First-principles data

| crystal | space group | functional | elastic Debye temperature [K] |
|---|---|---|---|
| trigonal Zr₂CN₄ | #164 | DFT-PBEsol | 384.4 |
| CaAg2Se2 | P-3m1 | DFT-PBEsol | 235.1 |
| monoclinic KICl | #8 | DFT-r2SCAN | 96.32 |
| orthorhombic AuYSSe | #35 | DFT-PBEsol | 234.1 |
| rhombohedral ordered Mg₀.₈Hg₀.₂S | #160 | DFT-PBEsol | 270.2 |
| ScTiIrGa | P4mm | DFT-HSE06 | 363.4 |
| trigonal AgYSe₂ | #164 | DFT (LDA) | 242.5 |
| tetragonal Bi₃In₄Se | #121 | DFT-PBEsol | 121.8 |